Calculated properties

[r2SCAN+U] Cu6HfO8 (Fm-3m): bulk modulus B0 = 151 GPa
[r2SCAN+rVV10] Li2CdSiSe4 (P21): bulk modulus B0 = 36 GPa